Task: estimate the PBEsol result for YSc₃In₂P₅N (No. 12) (remark: doubtful: the cell and its end members may not have kept one structure).
Answer: energy of mixing ΔE_mix (reference states: YSc₃In₂N₆ and YSc₃In₂P₆, both in space group C2/m) 106.1 meV/atom

Task: estimate the LDA result for a neutral vacant tungsten site (site 1 of 2) in a sheet of W₂MoS₆ (periodic cell with 27 atoms).
Answer: E_vac − E_F 5.62 eV

Task: estimate the PBE result for a neutral vacant aluminum site (site 2 of 3) in Al₃GaO₆ (No. 8) (periodic cell with 30 atoms).
Answer: net spin magnetization integrated over the cell 3 μ_B and largest on-site spin moment 0.767 μ_B

Q: What does PBEsol0 give for BST50 (No. 160)?
A: The calculated bandgap is 4.51 eV.
In experiments on Ba0.5Sr0.5TiO3 (alloy, Pm-3m), the optical gap is 3.2 eV (film, spin-coated at 8000 rpm on Si(100), annealed 850 C, reflectance Tauc plot).